{"formula": "Nb4Mn4Ru4AlGa3", "sg": "P-43m", "xc": "OFR2", "remark": "doubtful: it includes the strain energy of another functional's geometry", "formation energy referenced to the F-43m phases of NbMnRuGa and NbMnRuAl [meV atom⁻¹]": -1.386}